Simulation summary

When substitutional Bi on the Si site (Bi_{Si}) in rhombohedral SiC (R3m) (under +2% of biaxial strain in the (111) plane, 1 in 16) is calculated with PBE, the calculated maximum gap around the Fermi energy is 1.383 eV and the calculated gap between the highest occupied and lowest unoccupied levels is 0.000 eV. When undoped SiC (4H) is measured, the band gap is 3.2 eV (approximate value).